Simulation summary

With GGA-PBEsol, we obtain for Ca2CuBi in Immm an average volume per atom of 25.6 Å^3/atom.